Simulation summary

Q: What does optB88-vdW give for PdAg (P6̄m2)?
A: The ρλ perpendicular to the c-axis is 7.950 10⁻¹⁶ Ω m², the ρλ along the c-axis is 13.13 10⁻¹⁶ Ω m² and the ΔE relative to the CuPt-type structure is 10.48 meV per atom.

Q: What does PBEsol give for CaRhGa3 (I4mm)?
A: The ρλ perpendicular to the c-axis is 9.920 10⁻¹⁶ Ω m², the ρλ along the c-axis is 11.64 10⁻¹⁶ Ω m², the ν (Hill average) is 0.360, the longitudinal sound speed in the polycrystalline material is 4.212 km/s, the aggregate shear-wave velocity VS is 1.972 km/s and the θD from elastic constants is 248.8 K.

Q: What does r²SCAN give for hexagonal PtSn?
A: The ρλ perpendicular to the c-axis is 8.623 10⁻¹⁶ Ω m² and the ρλ along the c-axis is 16.13 10⁻¹⁶ Ω m².

Q: What does PBEsol give for Sc₂Ir₃Ga (R3̄m)?
A: The ρλ perpendicular to the c-axis is 17.50 10⁻¹⁶ Ω m², the ρλ along the c-axis is 7.976 10⁻¹⁶ Ω m², the ν (Hill average) is 0.324, the longitudinal sound speed in the polycrystalline material is 4.940 km/s, the aggregate shear-wave velocity VS is 2.522 km/s and the θD from elastic constants is 332.6 K.

Task: estimate the r²SCAN result for Mo₂CuRh (I4/mmm) (in the unit cell of Mo₂IrRh).
Answer: ρλ perpendicular to the c-axis 6.403 10⁻¹⁶ Ω m² and ρλ along the c-axis 10.28 10⁻¹⁶ Ω m²

Task: estimate the PBEsol result for Mg₃AuAg₂ (P4/mmm).
Answer: ρλ perpendicular to the c-axis 9.634 10⁻¹⁶ Ω m², ρλ along the c-axis 10.62 10⁻¹⁶ Ω m², ν (Hill average) 0.305, longitudinal sound speed in the polycrystalline material 4.053 km/s, aggregate shear-wave velocity VS 2.148 km/s and θD from elastic constants 275.1 K

Q: What does WC give for Ba₂Au (P3̄m1)?
A: The ρλ perpendicular to the c-axis is 26.45 10⁻¹⁶ Ω m² and the ρλ along the c-axis is 21.48 10⁻¹⁶ Ω m².

Task: estimate the r²SCAN result for infinite-layer CaCuO₂.
Answer: ρλ perpendicular to the c-axis 12.43 10⁻¹⁶ Ω m² and ρλ along the c-axis 949.6 10⁻¹⁶ Ω m²